Task: estimate the AM05 result for MoPt5 (Cmmm).
Answer: density of states within about 0.2 eV of the Fermi energy 1.124 states/eV per atom

Q: What does LDA give for As2Te5 (C2/m)?
A: The density of states within about 0.2 eV of the Fermi energy is 0.172 states/eV per atom.